DFT results

Within PBEsol on HSE06 geometries, a substitutional selenium atom neighboring a substitutional selenium atom in c-silicon (charge +1, spin 1/2, about D3d symmetry, nucleus: Si with 4 Si at 2.35 to 2.36 Å, 4.45 Å from the atom with the most spin, mean of 6 alike) (remark: probably depends on the cell's size; sensitive to the k-mesh) is found to have a net spin on the atom (in its Voronoi cell) of 0.002 electrons.
A silicon-on-hafnium substitution neighboring a scandium-on-hafnium substitution in orthorhombic HfO2 (hafnia) (Pca21, No. 29) (charge -2, spin 1/2, about C1 symmetry, nucleus: Sc with 7 O at 2.13 to 2.35 Å, part of the defect, 3.25 Å from the atom with the most spin) was studied in DD-PBE0 on HSE06 geometries (remark: the electron may be partly the host's own), where its net spin on the atom (in its Voronoi cell) equals 0.008 electrons.